First-principles data

crystal & space group & case & method & remark & result \\
\hline
one Mo atom adsorbed on two W monolayers grown pseudomorphically on Ru(0001) & - & - & r²SCAN+rVV10 & not checked against measurements; the search for paths was incomplete; probably depends on the cell's size; the added element's arrangement is assumed & hopping diffusion barrier in the easiest direction 0.255 eV; hopping diffusion barrier in the second easiest direction 0.268 eV \\
α-quartz SiO$_2$ & P3$_2$21 & Hf–N complex (Hf$_{Si}$–N$_{O}$), charge +1, spin 1, about C1 symmetry, nucleus: O with 1 Si at 1.61 Å and 1 Hf at 1.91 Å, 2.78 Å from the atom with the most spin & HSE06 & - & net p spin on the atom (in its PAW sphere) 0.019 electrons \\
amorphous In-Ga-Zn oxide (In:Ga:Zn = 1:4:1) & - & Zn atom (bonded to 4 O at 1.96 to 2.00 Å) (the higher in coupling of 2 such), defect-free, quenched sample 3 & HSE06 on r²SCAN geometries & such values missed their lab check; a learned potential made the glass & quadrupole coupling C_Q of ⁶⁷Zn 18.8 MHz \\
rock salt Zn0.67Mg0.33O with Ga on 8.33% of the cation sites and compensating vacancies on 4.17% of the cation sites & - & stress-free, one quasi-random Zn26Mg16Ga4O48 cell & HSE06 on r²SCAN+rVV10 geometries & this method missed its lab check & computed band gap (counting any defect levels) 3.6 eV \\
second transition state in the aqueous oxidation of the Si-Ge bond of SiH(GeH3)(OH)-GeH3 (a cluster model of SiGe) by H2O2 with F⁻ & - & 3 further explicit waters, etchant at 1 mol/L, its parts already together, multistep oxidation; at this point: Ge-O forms, Si-Ge breaks, O-O breaks and 2 H transfers & ωB97M-V/SMD//B3LYP-D4 & - & Si-Ge Wiberg bond order (bond to the leaving group) 0.64; intrinsic atomic orbital charge on the central Si 0.97 e; intrinsic atomic orbital charge on the leaving Ge 0.08 e \\
wurtzite GaN & P63mc & Fe on Ga's site next to interstitial N, in its lowest form at each charge & DD-r²SCAN & not checked against measurements & lowest principal value of the elastic dipole (positive if it expands the crystal) (charge -1, Fermi level at the valence band top) 10.9 eV; middle principal value of the elastic dipole (positive if it expands the crystal) (charge -1, Fermi level at the valence band top) 13.2 eV; highest principal value of the elastic dipole (positive if it expands the crystal) (charge -1, Fermi level at the valence band top) 16.5 eV \\
H$_2$ on fluorinated wurtzite ZnO(10$\bar{1}$0) with 11.9 F/nm² & - & non-dissociative adsorption, θ = 0.75 nm⁻² & r²SCAN+rVV10 & the surface is metastable, as it has a lower form & deformation energy of the surface 0.00 eV; deformation energy of the adsorbate 0.00 eV; interaction energy of the deformed adsorbate and surface -0.09 eV; nonlocal dispersion term of the adsorption energy -0.05 eV; zero-point energy change on adsorption 0.05 eV; highest harmonic wavenumber of the adsorbate 4370 cm-1 \\
β-Si$_3$N$_4$(0001) with 6.0 NH$_2$/nm² and 6.0 NH/nm² & - & band of the symmetric N-H stretch of weakly hydrogen-bonded NH2 bonded to Si (6 modes per cell) at the reacting site before the step N-H* + HfBr4 → N-HfBr3* + HBr, slab model with a cell area of 1.5 nm² & r²SCAN+rVV10 & - & mean length of the stretching bonds 1.011 Å; Cartesian force constant between the bond's two atoms (along the bond) 41.8 eV/Å²; hydrogen-bond length from H to N 2.24 Å \\